Calculated properties

Compound & Case & Functional & Remark & Core-level Pt 4f7/2 binding-energy shift (relative to Pt bonded to 8 C in gaseous Pt(MeCp)Me3, after adding the adsorbate-free surface's work function) [eV] \\
\hline
bare TiN(100) & Pt atom (bonded to 4 C, and to Ti of the surface) of intact adsorbed Pt(MeCp)Me3, coverage 0.86 per nm² & RPBE ΔSCF on r2SCAN+rVV10 geometries & not checked against measurements; partly dissociated, with a bond stretched by over 18%; less sure for a transition metal in a compound & -3.54 \\